First-principles data

* Ti₂N₂O (Cmc2₁, no. 36): HSE06 calculated E_gap 3.25 eV
* La₂ScAlO₆ (C2/m, no. 12), under biaxial strain of +3% in the (100) plane, other dimensions fixed: LDA conduction-band effective mass 0.92 mₑ